DFT results

Crystal  Symmetry  Method  Result
monoclinic YP5  P2_1/m  an independent-particle absorption spectrum (r2SCAN, shifted to G0W0's gap)  abs. coeff. (1064 nm) 0.00 per μm; Δn(1064 nm) 0.219; n at 1064 nm 3.45; theoretical absorption onset offset E_onset − Eg 0.62 eV
hexagonal AgVS2  P-6m2  r²SCAN  crystal density 5.30 g/cm^3; E_coh 4.18 eV/atom